DFT results

At the DFT-r2SCAN level, a (331)-oriented K2PtCl6-type potassium hexahydridosilicate surface shows a surface energy σ of 0.23 J/m2.
At the r2SCAN+rVV10 level, aluminum hydroxide (P212121) shows a net magnetic moment μ of 0.00 μ_B/atom.
According to DFT-HSE06, Cs2KAsBr6 (Fm-3m) has a computed energy band gap of 3.67 eV.
At the DFT-PBEsol level, SnTiSb (Fddd) shows a bulk elastic modulus of 95 GPa.